Simulation summary

PET-OMAD-S (machine-learned potential) predicts that Hf3Zr2C2N3 (Cm) (+3% biaxial strain in the (100) plane, other dimensions held) has an E(ε) − E(0) of 35.38 meV per atom and a ⟨σ∥⟩ (tension positive) of 14.92 GPa.